DFT results

Compound & Symmetry & System & Functional & Result \\
\hline
monoclinic ZrO2 & P21/c & Ge-C pair (Ge_{Zr}–C_{O}), charge state +2, 3-fold coordinated O site, C1 symmetry & PBEsol at r²SCAN's lattice & mean distance from C to 2 O neighbours (for the defect's C) 1.286 Å \\
polar orthorhombic HfO2 & Pca21 & Ta-C pair (Ta_{Hf}–C_{O}), charge state +3, 3-fold coordinated O site, C1 symmetry & HSE06 at r²SCAN's lattice & mean distance from C to 2 O neighbours (for the defect's C) 1.478 Å \\
c-In2O3 & - & Ga-C pair (Ga_{In}–C_{O}), charge state +2, C1 symmetry & r²SCAN & mean distance from C to 2 O neighbours (for the defect's C) 1.275 Å; net spin moment 0 μB \\